Simulation summary

According to r2SCAN, Au₇Sn₃ (No. 12) has a resistivity times mean free path along worst axis of 15.5 ×10⁻¹⁶ Ω m².
At the r2SCAN level, LaPdPtAl (P-6m2) shows a resistivity times mean free path along worst axis of 21.1 ×10⁻¹⁶ Ω m².
According to r2SCAN, La₃AgZn₈ (No. 160) has a resistivity times mean free path along worst axis of 25.0 ×10⁻¹⁶ Ω m².
According to r2SCAN, Ni₂Zn (No. 164) has a resistivity times mean free path along worst axis of 17.4 ×10⁻¹⁶ Ω m² and a spin polarisation of current of 40 %.